Sc2Se (P63mc) (on the lattice of Sc2S) was studied in r²SCAN, where its computed VBM–CBM gap equals 0.0 eV.

Within GGA-PBEsol, Cd5In2S8 (I-4m2) is found to have an elastic tensor component C33 of 57.84 GPa, an elastic tensor component C44 of 26.15 GPa, an ω_max(Γ) of the simulation cell of 316.0 cm⁻¹, a Poisson's ratio from the Hill-averaged bulk and shear moduli of 0.332, a longitudinal acoustic velocity (polycrystalline average) of 3.814 km/s and a shear sound speed (polycrystalline) of 1.912 km/s.

Within GGA-PBEsol, AcZn2VN4 (I-42m) is found to have a hole effective mass (harmonic mean over directions) of 0.667 m0, a polycrystalline shear modulus in the Voigt-Reuss-Hill approximation of 51.53 GPa, an isotropic Young's modulus in the Voigt–Reuss–Hill (VRH) scheme of 138.2 GPa, an elastic tensor component C11 of 249.3 GPa and an elastic tensor component C12 of 136.3 GPa.

Sc4TiO8 (C2/m) was studied in MACE-MPA-0 (machine-learned potential), where its lowest zone-center optical phonon frequency (negative if imaginary) equals -201.4 cm⁻¹.

ZnSc2SnN4 (I-4) was studied in r2SCAN0+SOC, where its V/N equals 14 A^3/atom.

Y2B2O4SeS (Cm) was studied in GGA-PBEsol, where its V/N equals 19 A^3/atom.

Within GGA-PBEsol, Li3AgGe2O6 (P2_1) is found to have a Debye temperature (elastic) of 357.5 K.

InGeGaTe3 (Fmm2) was studied in BEEF-vdW, where its V/N equals 30 A^3/atom.

Mg2HgZn3S6 (P3m1) was studied in optB88-vdW, where its computed VBM–CBM gap equals 1.0 eV.

PbSi5 (C2/m) (+2.4% biaxial strain in the (001) plane, other dimensions held) was studied in HSE, where its computed lowest direct band-gap energy E_dir equals 0.662 eV, its total energy per atom referenced to zero strain equals 15.48 meV/atom and its half-trace of the in-plane stress tensor (compression negative) equals 4.310 GPa.

Within r²SCAN, BaPdRhGe2 (I-4m2) is found to have a ρλ product along [001] of 32.17 10⁻¹⁶ Ω m².

Within SevenNet-l3i5 (machine-learned potential), YInSe2 (R3m) is found to have an elastic tensor component C44 of 7.42 GPa, a Poisson's ratio from the Hill-averaged bulk and shear moduli of 0.339, a longitudinal acoustic velocity (polycrystalline average) of 2.985 km/s, a shear sound speed (polycrystalline) of 1.473 km/s and a Debye temperature (elastic) of 158.8 K.

PtZrF6 (R-3) was studied in GGA-PBEsol (remark: doubtful), where its V/N equals 17 A^3/atom.

CsI (Fm-3m) was studied in LDA, where its shear sound speed (polycrystalline) equals 1.112 km/s and its Debye temperature (elastic) equals 99.67 K. When CsI (CsCl type, Pm-3m) is measured, the transverse speed of sound is 1.276 km/s (286 K, Hill average of single-crystal elastic constants, ultrasonic pulse). When CsI (Pm-3m) is measured, the Debye temperature is 127 K.

NbRhGe (F-43m) was studied in MACE-MPA-0 (machine-learned potential), where its lowest zone-center optical phonon frequency (negative if imaginary) equals 173.5 cm⁻¹.

ordered Y2P0.5Sb0.5Bi (P2/m) was studied in HISS, where its density of electronic states g(E) within roughly 0.4 eV on either side of the Fermi level equals 0.093 states/eV per atom and its ω_max(Γ) of the simulation cell equals 227.5 cm⁻¹.